Simulation summary

formula; symmetry; functional; result
monoclinic Na1 O6 Sc1 Si2; C2/c, No. 15; r²SCAN; high-frequency dielectric constant ε_∞ (r2SCAN) 2.95
cubic H4 Li2 Zn1; Fd3̄m, No. 227; PBE; total magnetic moment per atom 0.0 Bohr magnetons per atom
monoclinic F1 I3 Th1; C2/m, No. 12; rev-vdW-DF2; enthalpy of formation -2.0 eV per atom
tetragonal Br1 Li1 O4; I4̄, No. 82; r²SCAN; enthalpy of formation -0.3 eV per atom
monoclinic Cl2 Nb1 S1 Se1; Cm, No. 8; r2SCAN+rVV10; "calculated density 4.06 g/cm^3; E_hull (compound itself excluded from the hull) 1 meV per atom; cohesive energy of the solid 4.26 eV per atom"
monoclinic Cl8 O2 Se4 Te3 W2; Cc, No. 9; r2SCAN+rVV10; computed minimum direct band gap 0.87 eV
hexagonal B4 Ca1 Re3; P6₃/m, No. 176; r²SCAN; atomic volume 11 Å³ per atom
monoclinic Bi3 Gd1 O6; P2₁/m, No. 11; r2SCAN+rVV10; enthalpy of formation -1.9 eV per atom
RbNaBe2F6; P21; PBEsol; enthalpy of formation -3.1 eV per atom
PmHg6Zn; Fm-3m; r²SCAN; atomic volume 24 Å³ per atom
NiGeTeO6; R3; r²SCAN; atomic volume 11 Å³ per atom
hexagonal Cu1 K1 Te1; P6₃/mmc, No. 194; r²SCAN; enthalpy of formation -0.7 eV per atom